When the (0001) face of BaCe₂Rh₆ in P3̄m1, trigonal is calculated with DFT (PBE), the specific surface energy is 0.7 J m⁻².